Calculated properties

Within PBEsol, Hg2SiGeSe2 (Pc) is found to have an average distance between Ge and its 3 nearest neighbours of 2.618 angstrom and an average distance between Si and its 3 nearest neighbours of 2.482 angstrom.